DFT results

Al(CH3)I2* dissociation into AlI2* and CH3* on Mo(111)
functional: RPBE//rev-vdW-DF2
remark: this method puts whole depositions too far uphill
reaction energy (each species adsorbed separately): 0.06 eV

MoSi2(10-11) surface reaction CH3I* → CH3* + I* (hexagonal crystal structure, Si-terminated slab)
functional: rev-vdW-DF2
remark: not checked against measurements; the surface itself rearranges
reaction energy (each species adsorbed separately): -1.73 eV